Simulation summary

| crystal | space group | case | theory | remark | result |
|---|---|---|---|---|---|
| free-standing (101) slab of tetragonal (P42/nmc) HfO2 with 5 cation layers | - | indexed on a 3.6 × 3.6 × 5.2 Å cell, with 1 HCl taken up on each face per 45 Å² cell | r2SCAN on r2SCAN+rVV10 geometries | not checked against measurements; sensitive to the arrangement of H | absolute vacuum-level difference between the two surfaces 0.00 eV |
| silicon (Si) | Fd-3m, No. 227 | under a constant hydrostatic tension of 2 GPa, in tension along [111], other stresses relaxed, stress and strain counted from the hydrostatic state | PBEsol | - | true tensile stress σ at ε = 1% 1.67 GPa; true tensile stress σ at ε = 2.5% 4.11 GPa; true tensile stress σ at ε = 5% 7.91 GPa; true tensile stress σ at ε = 7.5% 11.3 GPa; true tensile stress σ at ε = 10% 14.1 GPa; true tensile stress σ at ε = 12.5% 16.3 GPa |
| CH2C(C)C(CH)CH2 + O → CH2C(C)C(C)CH2 + OH reaction with all species adsorbed on Ru(10-15) | - | - | r2SCAN+rVV10//rev-vdW-DF2 | the same calculation in rev-vdW-DF2 missed its lab check | barrier height from the separately adsorbed reactants 1.54 eV |
| an adlayer of (CH3)3CN on Si-terminated Mo3Si(110) | - | 2.03 nm² cell | rev-vdW-DF2 | not checked against measurements | coverage-dependent average formation energy per adsorbate, θ = 0.5 nm⁻², relative to CH4, NH3 and H2 in the gas phase 1.79 eV; coverage-dependent average formation energy per adsorbate, θ = 1.0 nm⁻², relative to CH4, NH3 and H2 in the gas phase 1.78 eV; coverage-dependent average formation energy per adsorbate, θ = 1.5 nm⁻², relative to CH4, NH3 and H2 in the gas phase 1.77 eV; coverage-dependent average formation energy per adsorbate, θ = 2.0 nm⁻², relative to CH4, NH3 and H2 in the gas phase 1.79 eV; coverage-dependent average formation energy per adsorbate, θ = 2.5 nm⁻², relative to CH4, NH3 and H2 in the gas phase 1.90 eV; coverage-dependent average formation energy per adsorbate, θ = 3.0 nm⁻², relative to CH4, NH3 and H2 in the gas phase 1.99 eV |
| the gas-phase reaction Mn(MeCp)(CO)3 + NH3 → Mn(NH2)(CO)3 + MeCpH | - | - | transition-state theory on CCSD(T)//PBE0-D3(BJ) | not checked against measurements; the saddle lies below the separated products; a large T1 diagnostic; the barrier from the reactants' complex may be much higher | log10 of the pseudo-first-order rate constant in s⁻¹ at 100 Pa of co-reactant and 200 °C -24.3; log10 of the pseudo-first-order rate constant in s⁻¹ at 100 Pa of co-reactant and 300 °C -19.6; log10 of the pseudo-first-order rate constant in s⁻¹ at 100 Pa of co-reactant and 400 °C -16.3 |
| reaction 3 RhCl(PF3)2(g) + 11/6 Si3H8(g) → Rh3Si4(s) + 6 PF3(g) + 3/2 SiCl2(g) + 22/3 H2(g) | - | - | ωB97M-V with measured sublimation enthalpies and rev-vdW-DF2's formation energy of the solid | this method missed its lab check | ΔHr at 298 K -8.21 eV |
| CH3CH2CH3 adsorbed on the (010) surface of NiSi with mixed Ni/Si termination (lattice parameters b < a < c) | - | - | rev-vdW-DF2 | this method missed its lab check on binding energies | harmonic Gibbs free energy of adsorption at 10 Pa and 200 °C 0.75 eV; harmonic Gibbs free energy of adsorption at 10 Pa and 300 °C 0.97 eV; harmonic Gibbs free energy of adsorption at 10 Pa and 400 °C 1.18 eV |
| isolated neutral Nb–Pt atom pair | - | lowest electronic state found, relative to the separate atoms | scalar-relativistic Hartree-Fock | not checked against measurements; lacks spin-orbit coupling, which matters here | interaction potential at an internuclear distance of 1.1 Å 150.3 eV; interaction potential at an internuclear distance of 1.2 Å 93.39 eV; interaction potential at an internuclear distance of 1.3 Å 58.03 eV; interaction potential at an internuclear distance of 1.4 Å 35.66 eV; interaction potential at an internuclear distance of 1.5 Å 21.70 eV; interaction potential at an internuclear distance of 1.6 Å 13.01 eV |
| low-density amorphous structure of InGaZnO4 at 5.53 grams per cubic centimetre | - | O atom (bonded to 2 In, 1 Ga and 1 Zn; 3.73 Å from the defect) (the higher in coupling of 2 such) at interstitial H (charge +1; as a hydroxyl; nearest metals Zn at 2.3 Å, Zn at 2.4 Å, In at 2.5 Å, Ga at 2.7 Å and Ga at 3.4 Å) | r2SCAN | such values missed their lab check; a learned potential made the glass | ¹⁷O QCC (C_Q) 3.82 MHz; quadrupolar asymmetry parameter ηQ 0.46 |
| gas-phase dissociative ionization e⁻ + RuCpCl(CO)2 → RuCp(CO)2 + Cl⁺ + 2 e⁻ | - | - | B2GP-PLYP-D3(BJ)//ωB97X-D3(BJ) | not checked against measurements | thermochemical threshold at 0 K 16.22 eV |
| the reaction CH3C(O)CC(CH2)O* → CH3C(O)CC(CH)O* + H* on Mo(110) | - | - | harmonic transition-state theory on rev-vdW-DF2 | this method missed its lab check on barriers | log10(k1/s⁻¹), forward step, T = 200 °C 5.2; log10(k1/s⁻¹), forward step, T = 300 °C 6.5; log10(k1/s⁻¹), forward step, T = 400 °C 7.4; common logarithm of the rate constant of the back reaction in s⁻¹ per site, at 300 °C and unit coverages 3.7 |
| the gas-phase reaction Cd(NMe2) → Cd + NMe2 | - | - | PBE0-D3(BJ) | not checked against measurements | DH_298 (bond dissociation enthalpy) 16.2 kJ/mol; entropy of reaction at 298 K and 1 bar 104 J/(mol K) |
| Li3Au | Fm-3m | r2SCAN structure | PBEsol + Boltzmann transport with a constant mean free path | the same calculation in r2SCAN missed its lab check; the lattice has imaginary phonons at 295 K in one or more functionals; the mean Hall coefficient's sign depends on the scattering that is assumed | 295 K ordinary Hall coeff. (low field, − for electrons, + for holes) -0.276 ×10⁻¹⁰ m³/C |
| titanium silicocarbide (Ti3SiC2) | P63/mmc, No. 194 | C-site Ru | PBEsol on r2SCAN geometries | not checked against measurements | dissolution energy of Ru with bulk Ru and diamond as reference states 5.74 eV |
| bare Cu(111) | - | reaction HfCl4 → HfCl3* + Cl* at a full inhibitor layer of ethanol (bound by EtOH → C2H5O* + ½ H2; 4.7 per nm²), less one molecule per cell,, 1.48 nm² cell, gas at 10 Pa | transition-state theory on r2SCAN+rVV10 | not checked against measurements; includes a rearrangement of the surface; the inhibitors move aside, over an unknown barrier; with estimated vibrations | Arrhenius activation energy of the surface reaction starting from the adsorbed state at 250 °C 0.46 eV; log10(ν / s⁻¹) of the reaction out of the adsorbed state at 250 °C 13.1; log10(k/s⁻¹) from the adsorbed state at 250 °C 8.7; log10(forward TOF / s⁻¹) at 250 °C, without the back reaction 4.1 |
| an isolated pair of neutral Fe and Ru atoms | - | lowest electronic state found, positive if the Ru end is positive | scalar-relativistic r2SCAN | - | dipole moment with the atoms 0.6 Å apart 0.11 D; dipole moment with the atoms 0.7 Å apart 0.30 D; dipole moment with the atoms 0.8 Å apart 0.28 D; dipole moment with the atoms 0.9 Å apart 0.26 D; dipole moment with the atoms 1 Å apart 0.08 D; dipole moment with the atoms 1.1 Å apart 0.25 D |
| LiF(100) surface | - | reaction Li* + F* + HNMe2(g) → Li vacancy + Li(NMe2)(g) + HF(g) at a top Li atom (originally bonded to 5 F), 1.18 nm² cell | r2SCAN+rVV10 | this method missed its lab check on which materials etch | net reaction energy per atom removed 5.89 eV |
| transition state of the gas-phase protolysis Ni(CH2CHCH2)Cp + HCOOH → Ni(HCOO)Cp + CH3CHCH2 | - | singlet path | ωB97X-D3(BJ) | spin-contaminated | d(H–C) of the forming bond 1.49 Å; Mayer bond order of the forming H-C bond 0.45 |
| P63mc 4H-SiC with 2.78% N occupancy of the C sublattice (1.3×10²¹ cm⁻³) | - | periodic array of neutral dopants, site beside 4 Si (hexagonal), at the undoped r2SCAN lattice, site symmetry 3m, no spin-orbit coupling | TASK on r2SCAN geometries | not checked against measurements; another form is close in energy, and other methods may prefer it | zone-folding-corrected Fermi velocity ratio vF(doped)/vF(undoped band) 0.96; unfolded-band spectral weight at kF 94 %; contribution of nitrogen orbitals to the band on the Fermi surface (FS) 2.3 %; projected weight of the undoped band on the atom to be replaced, at the Fermi surface 0.7 % |
| 4H-silicon carbide | P63mc, No. 186 | S-O pair (S_C–O_C), 4H polytype, charge +2, C1 symmetry, local vibrational mode: the only one, in a phonon gap | r2SCAN | - | proportion of the vibrational mode's kinetic energy localised on the oxygen of the defect 0.58; kinetic energy distribution (KED) fraction for one silicon atom 1.75 Å from the defect's oxygen 0.14; kinetic energy distribution (KED) fraction for one silicon atom 1.76 Å from the defect's oxygen 0.09; angle between the c axis and the displacement of the defect O atom 37 ° |
| diamond (carbon) | - | vacancy-As pair (V_C–As_C), charge +1, spin 1, about D3d symmetry, nucleus: C with 4 C at 1.54 to 1.56 Å, 1.54 Å from the atom with the most spin, mean of 6 alike | HSE06 | - | ¹³C hyperfine A-tensor eigenvalue closest to zero -2.78 MHz; middle principal component of the carbon-13 HFC tensor (ordered by magnitude) -4.33 MHz; largest-magnitude principal component of the carbon-13 HFC tensor -4.39 MHz; part of the ¹³C hyperfine constant a_iso due to core-electron spin polarization 0.01 MHz |
| pristine W(110) | - | trichloro(cyclopentadienyl)hafnium adsorbed on a full inhibitor layer of bis(dimethylamino)dimethylsilane (bound by SiMe2(NMe2)2 → SiC4H12N* + C2H6N*; 1.3 per nm²), 1.48 nm² cell, gas at 10 Pa | transition-state theory on r2SCAN+rVV10 | not checked against measurements; with estimated vibrations | log10 of the equilibrium site occupancy (fraction of sites) by the intact molecule at 250 °C, neglecting reactions -9.3 |
| model SiOCH: methylated a-SiO2, 2.8 Si-CH3 nm⁻², 1.4 OH nm⁻² | - | inhibitor layer of aniline (bound by aniline → C6H6N* + H*, opening a bond of the surface), 1.45 nm² cell | HSE06-D3(BJ)//r2SCAN+rVV10 | r2SCAN+rVV10 missed its lab check on layers' densities and losses; one patch of a glass that a learned potential made; sensitive to the site; the slab may have a lower form; this layer may not form | ΔE_rxn per added molecule, 0 → 0.7 nm⁻² -1.04 eV; ΔE_rxn per added molecule, 0.7 → 1.4 nm⁻² -0.77 eV; ΔE_rxn per added molecule, 1.4 → 2.1 nm⁻² -0.53 eV; ΔE_rxn per added molecule, 2.1 → 2.8 nm⁻² -0.19 eV; ΔE_rxn per added molecule, 2.8 → 3.4 nm⁻² -0.36 eV; ΔE_rxn per added molecule, 3.4 → 4.1 nm⁻² -0.24 eV |
| amorphous In-Ga-Zn-O (In:Ga:Zn = 2:1:3) | - | O atom (bonded to 3 In and 1 Ga; to 2 In and 1 Ga without the defect; 2.64 Å from the defect) at an O vacancy (charge 0; the missing O was bonded to 1 In, 1 Ga and 2 Zn; nearest metals Zn at 1.7 Å, In at 1.7 Å, Ga at 2.0 Å, Zn at 2.4 Å and Zn at 3.5 Å) | HSE06 on r2SCAN geometries | such values missed their lab check; a learned potential made the glass; it may ionize in a larger cell; includes a lasting rearrangement of the glass | ¹⁷O QCC (C_Q) 3.19 MHz |